{"formula": "amorphous HfO2 with 6.7 OH/nm²", "case": "reaction O-H* + MoOF4 → O-MoF4(OH)*, 1.19 nm² surface unit cell, gas-phase pressure of 10 Pa", "xc": "transition-state theory on HSE06-D3(BJ)//r2SCAN+rVV10", "remark": "r2SCAN+rVV10 missed its lab check on sticking probabilities; a higher saddle may lie on the way; includes a rearrangement of the surface; one patch of a glass that a learned potential made; other bonds change too; the adsorbed molecule has a nearly broken bond; the product can fall back, so it assumes a further step that takes 1 s; the saddle may be that of another motion; with estimated vibrations", "log10 of the net turnover frequency in s⁻¹ at 150 °C, neglecting competing reactions": -15.0, "log10 of the net turnover frequency in s⁻¹ at 250 °C, neglecting competing reactions": -12.3, "log10 of the net turnover frequency in s⁻¹ at 350 °C, neglecting competing reactions": -10.4, "log10 of the net turnover frequency in s⁻¹ at 450 °C, neglecting competing reactions": -9.1}
{"formula": "amorphous SiO2 with 4.1 OH per nm²", "case": "reaction Mo(CO)6 → Mo(CO)5* + CO at a full inhibitor layer of trimethoxy(propyl)silane (bound by Si(nPr)(OMe)3 + H* → SiC5H13O2* + CH4O; 2.8 per nm²), 1.45 nm² cell, gas at 10 Pa", "xc": "transition-state theory on HSE06-D3(BJ)//r2SCAN+rVV10", "remark": "not checked against measurements; from a constrained structure, not a true saddle; one patch of a glass that a learned potential made; the final products' energy is unknown; the slab has a lower form; with estimated vibrations", "log10 of the net turnover frequency in s⁻¹ at 150 °C, neglecting competing reactions": -43.7, "log10 of the net turnover frequency in s⁻¹ at 250 °C, neglecting competing reactions": -35.4, "log10 of the net turnover frequency in s⁻¹ at 350 °C, neglecting competing reactions": -29.8}
{"formula": "hydroxylated ZrO2(-111) in the monoclinic phase, with 4.5 bridging OH/nm²", "case": "reaction O-H* + HfCl4 → O-HfCl3* + HCl at a full inhibitor layer of aniline (bound by aniline + OH* → C6H6N* + H2O; 2.3 per nm²), 1.33 nm² surface unit cell, gas-phase pressure of 10 Pa", "xc": "transition-state theory on HSE06-D3(BJ)//r2SCAN+rVV10", "remark": "not checked against measurements; an unconfirmed saddle; the separated products may be too high; with estimated vibrations", "log10 of the net turnover frequency in s⁻¹ at 150 °C, neglecting competing reactions": 4.2, "log10 of the net turnover frequency in s⁻¹ at 250 °C, neglecting competing reactions": 4.1, "log10 of the net turnover frequency in s⁻¹ at 350 °C, neglecting competing reactions": 4.1}
{"formula": "a-Si3N4 slab terminated by NH2 (4.3 nm⁻²) and NH (4.3 nm⁻²)", "case": "reaction Ru(PhEt)(Et-chd) → Ru(PhEt)* + Et-chd (Ru(PhEt)(Et-chd) = (1-ethyl-1,4-cyclohexadiene)(ethylbenzene)ruthenium) at a full inhibitor layer of acetylacetone (enol) (bound by Hacac + NH2* → C5H7O2* + NH3; 3.4 per nm²), 1.16 nm² surface unit cell, gas-phase pressure of 10 Pa", "xc": "transition-state theory on optB88-vdW//r2SCAN+rVV10", "remark": "not checked against measurements; crowded by its periodic images; from a constrained structure, not a true saddle; its edge-sharing tetrahedra may be unusually reactive; one patch of a glass that a learned potential made; the final products' energy is unknown; the slab has a lower form; with estimated vibrations", "log10 of the net turnover frequency in s⁻¹ at 150 °C, neglecting competing reactions": -53.8, "log10 of the net turnover frequency in s⁻¹ at 250 °C, neglecting competing reactions": -43.4, "log10 of the net turnover frequency in s⁻¹ at 350 °C, neglecting competing reactions": -36.3}